Simulation summary

Within vdW-DF2, Ru(EtCp)2 adsorbed on bare W(110) (coverage 0.88 per nm², intact) (remark: partly dissociated, with a bond stretched by over 18%) is found to have a shortest bond from adsorbate Ru to surface W of 2.48 Å.